First-principles data

DFT-r2SCAN run on CaIrSn2 (space group Cmcm, #63), neutral Ir-site vacancy (V(Ir)), Ir-rich chemical potentials finished: formation energy before geometry optimization = 1.86 eV, total moment difference (final − initial) = 0.0 μ_B
DFT-r2SCAN run on ScGaO3 (space group C2/c), neutral Sc vacancy, site 4e at 0 0.1 0.25, Sc-rich finished: formation energy before geometry optimization = 15.51 eV, total moment difference (final − initial) = 1 μ_B
r2SCAN+rVV10 run on Cs2AuBr (space group P4/mmm), neutral Cs vacancy, Cs-rich finished: formation energy before geometry optimization = 4.01 eV
DFT-r2SCAN run on Mo2C (space group P-31m, #162), neutral C-site vacancy (V(C)), 2d position, fractional coordinates 1/3, 2/3, 0.5, carbon-rich environment finished: formation energy before geometry optimization = 0.87 eV, total moment difference (final − initial) = 0.0 μ_B